First-principles data

Task: estimate the PBE0-D3(BJ) on r2SCAN+rVV10 geometries result for the reaction Si-O + HCl → Si-Cl + H-O of one molecule with one Si-O bond in FSG (SiOF) with 7 at.% F (modeled as Si$_{36}$F$_8$O$_{68}$) (one bond selected for low E$_{TS}$, r = 1.62 Å, CN(attacked Si) = 4 O, CN(leaving O) = 2 Si, θ(Si–O–Si) = 131°) (remark: not checked against measurements; the glass is a bond-switching model).
Answer: pre-reactive complex energy relative to the separated reactants (free molecule and empty glass) -0.31 eV

Q: What does RPBE ΔSCF on r2SCAN+rVV10 geometries give for an O atom (bonded to H and C) of intact adsorbed acetic acid on Si-terminated bare CoSi$_2$(111) surface (outermost trilayer Si-Co-Si) (adsorbate coverage of 0.91 per nm²) (remark: its lab check passed, but had no case like this; at best metastable, as a reacted form is lower)?
A: The O 1s core-electron binding energy (CEBE) from E$_F$ on a scale anchored to one measured line is 533.32 eV.

Q: What does rev-vdW-DF2 give for the band of the C-H stretch of CH3 bonded to N (the lower in wavenumber of 2 such; 2 modes per cell) at the reacting site before the step NMe2* + H* → HNMe2 (earlier: HNMe2 dissociates at a bond to H) on Ru(0001) (clean) (computational cell 1.0 nm² in area) (remark: such values missed their lab check in r2SCAN+rVV10)?
A: The mean harmonic wavenumber weighted by IR intensity is 2713 cm-1.

Task: estimate the ωB97X-D3(BJ) result for the reactant complex of the gas-phase reaction CoCp(CO) + Si(OH)2(OSiH3)2 → CoH(OSi(OH)(OSiH3)2)Cp(CO) (triplet; second reactant: a molecular model of a geminal silanol; surface modeled: silica).
Answer: d(H–O) for the bond broken by the reaction 0.96 Å, Mayer bond order for the hydrogen–oxygen bond that undergoes cleavage in the reaction 0.90, cobalt–hydrogen distance for the bond that the reaction forms 2.69 Å, Mayer bond order (MBO) of the Co–H bond created during the reaction 0.02, cobalt–oxygen distance for the bond that the reaction forms 2.24 Å and Mayer bond order (MBO) of the Co–O bond created during the reaction 0.18

Q: What does HSE06 on r2SCAN geometries give for an In atom (bonded to 6 O; 2.82 Å from the defect) at interstitial H (charge -1; as a hydroxyl; nearest metals In at 2.6 Å, In at 2.7 Å, Ga at 2.8 Å, In at 2.8 Å and In at 3.0 Å) in amorphous ternary oxide containing indium and gallium in a mole ratio of 1 to 1 (remark: such values missed their lab check, which had only other elements; a learned potential made the glass; the structure isn't a minimum in HSE06; metals trap two of the electrons, and in HSE06 such forms are almost never as stable as charge +1; includes a lasting rearrangement of the glass)?
A: The C_Q(¹¹⁵In) is -166 MHz.

Task: estimate the r2SCAN+rVV10 result for the reaction Si-H + HF → Si-F + H2 of one molecule with one Si-H bond in hydrogenated silicon nitride glass (SiN:H, H atomic fraction 20%) represented by Si$_{44}$N$_{62}$H$_{26}$ (averaged over 3 representative bonds) (remark: barely checked against measurements; the glass is a bond-switching model; probably about 0.2 eV too low, to judge by coupled cluster on molecules).
Answer: TS energy (relative to the isolated molecule and bare glass) 1.25 eV and E$_a$ (from the molecule's lowest state next to the bond) 1.75 eV

Q: What does HSE06-D3(BJ)//r2SCAN+rVV10 give for the reaction Co* + CO(g) → Co(CO)* at the added Co atom (originally bonded to 4 Cl) on CoCl2(10-14) with one added CoCl2 unit (1.49 nm² cell) (remark: not checked against measurements)?
A: The reaction energy of ligand uptake is -0.86 eV.

Q: What does LAK + Boltzmann transport with a constant mean free path give for rock-salt ScAs (Fm-3m) (r2SCAN structure) (remark: not checked against measurements)?
A: The three-axis average of the transverse orbital MR at a field-mean free path product of 100 T nm is 1.4 %, the three-axis average of the transverse orbital MR at a field-mean free path product of 1000 T nm is 79 %, the orbital LMR at B × MFP = 100 T nm (mean of three axes) is 0.090 % and the orbital LMR at B × MFP = 1000 T nm (mean of three axes) is 1.4 %.

Task: estimate the a collision-limit estimate on r2SCAN-D4//PBE0-D3(BJ) result for the gas-phase reaction Ti(OMe)4 → Ti(OMe)3 + OMe (remark: not checked against measurements).
Answer: log10 of an upper bound on the high-pressure rate constant in s⁻¹ at 200 °C -22.7, log10 of an upper bound on the high-pressure rate constant in s⁻¹ at 300 °C -15.0 and log10 of an upper bound on the high-pressure rate constant in s⁻¹ at 400 °C -9.7

Task: estimate the HSE06 ΔSCF result for a C atom (bonded to 1 H at 1.09 Å and 3 Si at 1.86 Å; 0.8 Å into the 4H-SiC from the interface at the C face (000-1) of 4H-SiC) in a stack of 4H-SiC slab with SiO$_2$-covered polar surfaces (remark: atoms' shifts narrowly missed their lab check; one small model of the interface).
Answer: C 1s BE shift (reference: mean peak position inside the 4H-SiC) 0.17 eV

Q: What does DFT (PBEsol) give for TiO$_2$ in the rutile structure with Ti partially replaced by Ga and Sb (1 and 1, respectively, in 8 formula units) (zero-stress geometry, most favorable configuration found, SG Imm2) (remark: not checked against measurements)?
A: The calculated E$_g$ is 1.79 eV.

Q: What does PW6B95-D3(BJ)//ωB97X-D3(BJ) give for the gas-phase oxidative addition of HCl to Ru(dmbd)(CO)$_2$ to give RuH(dmbd)Cl(CO)$_2$ (dmbd: 2,3-dimethylbutadiene) (remark: the same calculation in ωB97M-V missed its lab check on transition metals' reaction enthalpies; a species has a lower, rearranged form; the path may end in a higher isomer of the product)?
A: The heat of reaction ΔH at 298 K is -96.8 kJ mol⁻¹.

Task: estimate the ωB97M-V//PBE0-D3(BJ) result for the gas-phase reaction Zr(OMe)4 → ZrH(OMe)3 + HCHO (remark: not checked against measurements).
Answer: heat of reaction at 298 K (ΔH, negative if exothermic) 249.1 kJ mol⁻¹, Gibbs free energy of reaction at 298 K and 1 bar 202 kJ mol⁻¹, Gibbs free energy of reaction at 500 K and 1 bar 166 kJ mol⁻¹ and Gibbs free energy of reaction at 700 K and 1 bar 129 kJ mol⁻¹

Q: What does LC-ωPBE-D3(BJ)/SMD//B3LYP-D4 give for the wet-etch step in which aqueous OH⁻ breaks the Si-O bond of the SiO$_2$ cluster model Si(OH)$_3$-OSi(OH)$_3$ (extra explicit waters: 4, etchant: 1 M, mechanism: associative) (remark: this method missed its lab check)?
A: The overall free-energy barrier ΔG‡ (25 °C, largest climb from the reactants or any earlier minimum) is 64.8 kJ mol⁻¹ and the log10(k$_{Eyring}$/s⁻¹) per bond at 25 °C with 1 mol/L etchant is 1.4.

Task: estimate the ωB97X-D3(BJ) result for the transition structure for Mo(OH)Cl$_4$I formation by gas-phase addition of HI to MoOCl$_4$ (singlet reaction channel).
Answer: r(H–I) for the bond being broken 1.86 Å, bond order (Mayer) of the H–I bond undergoing cleavage 0.56, length of the developing molybdenum–iodine bond 2.95 Å, Mayer bond order (MBO) of the Mo–I bond being formed 0.73, length of the developing hydrogen–oxygen bond 1.25 Å and Mayer bond order (MBO) of the H–O bond being formed 0.37

Task: estimate the transition-state theory on r2SCAN+rVV10 result for the reaction Ru(tmm)(CO)3 → Ru(tmm)(CO)2* + CO (Ru(tmm)(CO)3 = tricarbonyl(trimethylenemethane)ruthenium) at a full inhibitor layer of trimethoxy(propyl)silane (bound by Si(nPr)(OMe)3 + H* → SiC5H13O2* + CH4O; 2.0 per nm²), less one molecule per cell, on OH-terminated amorphous TiO$_2$ (4.1 OH nm⁻²) (1.46 nm² periodic slab, gas held at 10 Pa) (remark: not checked against measurements; an unconfirmed saddle; one patch of a glass that a learned potential made; with estimated vibrations).
Answer: log10 of net reaction events per site per second at 150 °C, disregarding competing reactions -16.3, log10 of net reaction events per site per second at 250 °C, disregarding competing reactions -13.4 and log10 of net reaction events per site per second at 350 °C, disregarding competing reactions -11.3